DFT results

At the rev-vdW-DF2 level, the reaction ScCl3* + AlCl2* → AlCl3* + ScCl2* on Al/Sc-terminated Al3Sc(111) (remark: the barrier may be too low, as DFT didn't follow the whole path) shows a d(Sc–Cl) at the transition state for the bond being cleaved of 2.95 Å, a Cl–Al distance in the transition state, forming bond of 2.48 Å, a rigid-slab imaginary frequency at the first-order saddle point, given as a positive number of 54 cm^-1, a q$_{ads}$(TS), net Bader charge of -1.01 e and a ΔE$_{ZPE}$‡ for the forward reaction of -0.01 eV.
At the PBEsol on HSE06 geometries level, a La-site vacancy (VLa) in hexagonal lanthanum oxide (spin-1/2 center with charge 0 and roughly C1 symmetry) (remark: a lower, rearranged state exists; the state is in doubt) shows a spin population summed over all La atoms of 0.00 electrons and a spin population summed over all O atoms of 1.00 electrons.
At the r2SCAN+rVV10 level, the reaction Si-N + NH3 → Si-NH2 + H-N of one molecule with one Si-N bond in hydrogenated amorphous silicon nitride (a-SiN:H, 20 at.% H, Si$_{44}$N$_{62}$H$_{26}$ supercell) (at one 1.79 Å bond picked for a low transition state and for a low product, with the attacked Si bonded to 1 H and 3 N, and the leaving N to 1 H and 2 Si at angles of 109° and 136° to the bond, with the molecule beside it, before it reacts) (remark: the glass is a bond-switching model) shows a r(Si_attacked–N_leaving) of 1.79 Å, an interatomic distance from the attacked Si center to the N of the reacting molecule of 3.26 Å, a N–H distance (N from the molecule, H the transferred atom) of 1.02 Å and a N(leaving)–H(transferred) distance of 2.30 Å.
At the DFT-r2SCAN level, wz-AlN with O impurities on 6.25% of anion lattice sites, compensated by vacancies on 2.08% of cation lattice sites ((0001) epilayer, biaxial strain ε$_{∥}$ = +3%, cell contents Al$_{47}$N$_{45}$O$_{3}$) (remark: the same calculation in r2SCAN+rVV10 missed its lab check) shows an ε∞ (E ⊥ c) of 4.16 and an electronic contribution-only relative permittivity ε$_{∞}$,33, 3 ∥ c of 4.28.
At the DFT (LDA) level, tetragonal Hf$_{0.5}$Zr$_{0.5}$O$_{2}$ (P42/nmc) whose cation sites are 6.25% La and 3.12% Ti and whose O sites are 1.56% vacant for charge compensation (zero pressure, one Zr$_{15}$Hf$_{14}$La$_{2}$TiO$_{63}$ SQS) (remark: not checked against measurements) shows a calculated band gap (counting any defect levels) of 3.47 eV.
According to r2SCAN + Landauer transport, the symmetric Σ13(431)[-111] tilt boundary in an fcc rhodium bicrystal (remark: this method missed its lab check; may not be converged) has an area-normalized resistance of 0.420 fΩ m², an electron reflection coefficient R (mean) of 49.3 % and a ballistic Landauer conductance per unit area of 1.173 ×10¹⁵ S/m².
According to ωB97M-V//ωB97X-D3(BJ), the dissociation of OsF$_{4}$⁻ into OsF$_{3}$ and F⁻ in the gas phase (remark: not checked against measurements) has a dissociation energy at 0 K of 4.96 eV.
According to r2SCAN+rVV10, initially bare amorphous InGaZnO4, after adsorbing 5.2 H per nm² (1.16 nm² cell) (remark: a rebuilt layer, which a real surface needn't reach; one patch of a glass that a learned potential made) has a ΔV$_{vac}$ relative to the unmodified surface, referenced to the bulk-like potential in the slab interior of -0.90 eV.
According to r2SCAN+rVV10, Dy-doped polar orthorhombic Hf$_{0.5}$Zr$_{0.5}$O$_{2}$ (Pca2₁) with Dy on 18.8% of cation sites and charge-compensating vacancies on 4.69% of O sites (no applied stress, random alloy modelled by one Hf$_{13}$Zr$_{13}$Dy$_{6}$O$_{61}$ SQS, single-domain, axis convention: 1 the longest axis, 3 parallel to P on the fluorite-referenced branch) (remark: not checked against measurements; the polar phase is strongly distorted; a more distorted form of the stress-free polar phase is lower; functionals disagree widely) has an e33 piezoelectric coefficient of -0.23 C/m2.
According to r2SCAN+rVV10, SiPh(OMe)3 adsorbed on β-Si3N4(0001) with 6.0 F and 6.0 NH per nm² (adsorbed as the whole molecule, 0.67 per square nanometre) (remark: not checked against measurements) has an E$_{ad}$ (negative values indicate attraction to the surface) of -0.81 eV.
According to DD-RSH-CAM, a N interstitial defect (N$_{\mathrm{i}}$) in cubic yttrium oxide [Ia-3] (remark: a lower state may be missing; a further charge may be stable; this method missed its lab check) has a max. stable charge state q of 3 e.
At the RPBE//r2SCAN+rVV10 level, the reaction HBr(g) → HBr(surface, split or whole) on rearranged bare β-Ga$_{2}$O$_{3}$(010) after HBr adsorption to a coverage of 7.3 nm⁻² (simulation cell with a 1.37 nm² cross-section parallel to the surface) (remark: not checked against measurements; a rebuilt layer, which a real surface needn't reach) shows a coverage-averaged reaction energy, 0 → this coverage of -1.17 eV and a mean ΔE$_{rxn}$ from 5.1 nm⁻² up to this coverage of -0.83 eV.